Simulation summary

crystal & theory & atomic volume [Å³/atom] \\
\hline
anti-CdI2-type dititanium oxide & HSE & 12 \\